First-principles data

Compound; Case; Theory; Remark; Result
one Zr atom replacing one Si atom 4.4 Å under the Si-terminated (112) face of WSi2 in its tetragonal form; -; r2SCAN+rVV10 on rescaled rev-vdW-DF2 geometries; the same calculation in rev-vdW-DF2 missed its lab check on pure metals; reaction energy ΔE for host + Zr(s) → Zr-substituted host + Si(s) 1.51 eV
Si-terminated PtSi(011) slab with Rh substituted at one Si site 3.1 Å below the surface; axes b < a < c; r2SCAN+rVV10 on rescaled rev-vdW-DF2 geometries; the same calculation in rev-vdW-DF2 missed its lab check on pure metals; "reaction energy ΔE for host + Rh(s) → Rh-substituted host + Si(s) 1.47 eV; E_seg (vs. equivalent site 5.1 Å deep, negative when this site is preferred) -0.20 eV"
As substituting for one Si atom at a depth of 1.9 Å in Co/Si-terminated CoSi2(110); -; RPBE on rescaled rev-vdW-DF2 geometries; the same calculation in rev-vdW-DF2 missed its lab check on pure metals; "E_form(As_Si) with respect to AsH3(g) − 3/2 H2(g) and solid Si 0.48 eV; E_seg (vs. equivalent site 3.8 Å deep, negative when this site is preferred) 0.01 eV"
substitutional Zn on the Mo site in amorphous MoN; mean over sites; r2SCAN; "not checked against measurements; a learned potential made the glass"; substitution energy relative to bulk Zn and bulk Mo 1.42 eV
one Zr dopant at a first-layer Pd lattice site of the Pd(100) slab; -; rev-vdW-DF2; this method missed its lab check on pure metals; "reaction energy ΔE for host + Zr(s) → Zr-substituted host + Pd(s) -3.33 eV; E_seg (vs. equivalent site 3.9 Å deep, negative when this site is preferred) 0.63 eV"
W in place of one Ti atom 1.3 Å below the Si-terminated C49-TiSi2(021) surface; axes a < c < b; RPBE on rescaled rev-vdW-DF2 geometries; "the same calculation in rev-vdW-DF2 missed its lab check on pure metals; the real surface would probably be partly covered by its own adatoms"; "reaction energy ΔE for host + W(s) → W-substituted host + Ti(s) 1.22 eV; E_seg (vs. equivalent site 4.5 Å deep, negative when this site is preferred) -0.24 eV"
Hf in place of one Si atom 5.1 Å below the Si/Ti-terminated Ti5Si3(0001) surface; -; BEEF-vdW on rescaled rev-vdW-DF2 geometries; the same calculation in rev-vdW-DF2 missed its lab check on pure metals; reaction energy ΔE for host + Hf(s) → Hf-substituted host + Si(s) 3.87 eV
Ni in place of one Ti atom 3.1 Å below the Si/Ti-terminated TiSi(210) surface; axes b < c < a; rev-vdW-DF2; this method missed its lab check on pure metals; "substitutional defect formation energy E_f (μ_Ni from ferromagnetic bulk Ni, μ_Ti from bulk Ti) 2.10 eV; E_seg (vs. equivalent site 5.1 Å deep, negative when this site is preferred) -0.05 eV"
Pd in place of one Al atom in the top plane of the Al/Ir-terminated IrAl(110) surface; -; BEEF-vdW on rescaled rev-vdW-DF2 geometries; the same calculation in rev-vdW-DF2 missed its lab check on pure metals; "reaction energy ΔE for host + Pd(s) → Pd-substituted host + Al(s) 2.06 eV; E_seg (vs. equivalent site 4.4 Å deep, negative when this site is preferred) -1.00 eV"
Ag substituting for one Ni atom at a depth of 1.6 Å in Ni/Si-terminated NiSi(010); axes b < a < c; RPBE on rescaled rev-vdW-DF2 geometries; "the same calculation in rev-vdW-DF2 missed its lab check on pure metals; metastable, as the impurity lies lower away from the site"; "substitution energy of Ag for Ni relative to solid Ag and ferromagnetic bulk Ni 2.27 eV; E_seg (vs. equivalent site 5.0 Å deep, negative when this site is preferred) -0.08 eV"
Ni-terminated δ-Ni2Si(100) with H substituted for one first-layer Ni atom; axes b < a < c, H sits at the side of the vacancy, whose formation is included; RPBE on rescaled rev-vdW-DF2 geometries; "the same calculation in rev-vdW-DF2 missed its lab check on pure metals; the clean slab may be magnetic"; substitution energy of H for Ni, H from gaseous ½ H2, Ni returned to ferromagnetic solid Ni 0.46 eV
scandium replacing one tantalum atom 0.6 Å below the nitrogen-terminated (10-11) face of ε-phase TaN; -; rev-vdW-DF2; this method missed its lab check on pure metals; "reaction energy ΔE for host + Sc(s) → Sc-substituted host + Ta(s) -1.94 eV; E_seg (vs. equivalent site 3.7 Å deep, negative when this site is preferred) -0.69 eV"